First-principles data

r2SCAN predicts that the (101) face of ordered TiVGe0.5Si0.5 [P4mm, tetragonal] (top layer V, then Ge) has a work function φ of 3.9 eV.

r2SCAN with HSE06 band edges gives interstitial Si in Ba2Si5N8 [Pmn21] (in the growth that favours it most) (remark: further charges may be stable) a defect formation energy at mid-gap of 5.15 eV.